With r2SCAN+rVV10, we obtain for Al2 Cu1 O6 Sb1 (I41/amd, no. 141) a formation energy of -2.1 eV/atom.
Calculations on Ti3Ru2Ir3Si2O20 (Cmmm) with r2SCAN+U yield a formation energy of -2.1 eV/atom.
Calculations on B1 Cl1 Ge1 N2 (P21, no. 4) with r2SCAN+rVV10 yield a volume of 17 Å³/atom.
With hybrid DFT (HSE06), we obtain for the barium scandium zirconium oxide BaSc2ZrO6 (C2/m, no. 12) a computed band gap of 5.6 eV.
Calculations on SrC3 (Pnnm) with r2SCAN+rVV10 yield a magnetic moment of 0.0 μB/atom.
With DFT (r2SCAN), we obtain for Ba2Ag4O3 (R-3m) (remark: the magnetic order is undecided) a largest atomic moment of 0.45 μB, a magnetisation of 0.03 T, a size of the spin polarisation at Fermi level of 78 % and a lead of parallel spins over the best other order of 0.0 meV per magnetic atom.
With DFT (r2SCAN), we obtain for NaNi4O8 (C2/m) a volume of 12 Å³/atom.
With hybrid DFT (HSE06), we obtain for the strontium magnesium ruthenium hydride SrMg2RuH8 (P-3m1, no. 164) a computed band gap of 3.8 eV.